DFT results

When CsCl-type SrTe is calculated with AFQMC, the E_coh is 3.759 eV per atom. As measured, SrTe (Fm-3m) has a cohesive energy of 660 kJ/mol, or 3.42 eV per atom (heats of formation). We ran GGA-PBEsol on the strontium calcium mercury germanide SrCaHgGe in I-4m2 (remark: doubtful: the gap is so narrow that the bands may be crossed or inverted) and found that its calculated energy gap is 0.12 eV. When the potassium niobium selenide K3NbSe4 in I-43m is calculated with GGA-PBEsol, the orientationally averaged effective hole mass (harmonic average) is 0.943 m_0, the c11 is 38.25 GPa, the c12 is 5.17 GPa and the c44 is -3.88 GPa. When Ba2ScAgO4 in P4/mmm is calculated with r²SCAN (remark: without LO-TO splitting), the highest Γ-point phonon frequency is 613 cm⁻¹. When ordered Pt3Si0.5Ge1.5 in C2/m is calculated with vdW-DF2, the volume is 18.1 A^3/atom. We ran HSE on Na2ZnGeSe4 in Pc and found that its calculated energy gap is 2.63 eV. We ran HSE12 on the calcium zinc germanide CaZnGe in F-43m and found that its incompressibility is 53 GPa. When the Ti-Ag compound TiAg5 in P4/mmm (in the unit cell of ZrAg5) is calculated with GGA-PBEsol, the N(E) within ~0.2 eV of EF is 0.644 states/eV per atom, the spin polarization near the Fermi level is -2.61 %, the maximum site-projected spin moment is 0.688 μB, the Drude ħω_p (rms average over x, y and z) is 5.134 eV, the Drude plasma frequency for light polarized in the basal plane is 5.423 eV and the unscreened plasma frequency along c is 4.499 eV. We ran MACE-MPA-0 (machine-learned potential) on the Pd-Pt-Sn compound Pd3PtSn4 in Pm and found that its Voigt–Reuss–Hill shear modulus is 30.11 GPa, its VRH-averaged elastic modulus E is 80.37 GPa, its largest normal-mode wavenumber at the simulation cell's Brillouin-zone center is 167.6 cm⁻¹, its ΔE_mix vs. Pnma PdSn and Pnma PtSn is -4.704 meV atom⁻¹, its ν_VRH is 0.335 and its aggregate compressional wave velocity VP is 3.434 km s⁻¹. When the potassium beryllium arsenide KBeAs in P-6m2 (in the unit cell of KBeP) is calculated with r²SCAN, the calculated min. direct gap is 1.348 eV. When the Ni-Cu compound NiCu4 in I4/m ((001) plane strained biaxially by +2.4%) is calculated with EAM (force field), the volume is 11.9 A^3/atom. We ran HSEsol on GaAl4PSb4 in R3m ((0001) plane strained biaxially by +3%) and found that its calculated energy gap is 0.61 eV. When the Ti-Ni compound Ti2Ni in I4/mcm is calculated with PET-OMat-S (machine-learned potential) (remark: without LO-TO splitting), the highest Γ-point phonon frequency is 306 cm⁻¹. When NaCaCdAs in F-43m is calculated with HSE (remark: doubtful: the k-points may have missed a band edge, or a crossing of bands), the calculated energy gap is 0.21 eV. When ordered V3Ge0.5Si0.5 in Pm-3 is calculated with PBEsol+DMFT, the maximum long-time d-shell magnetic moment in the paramagnetic phase is 0.286 μB, the instantaneous d-shell moment (maximum over sites) is 1.871 μB and the quasiparticle mass renormalization is 1.297. When the cesium molybdenum fluoride Cs2MoF5 in P4/mmm ((001) plane strained biaxially by -1.5%) is calculated with HSE (remark: not the ground state), the calculated energy gap is 3.33 eV.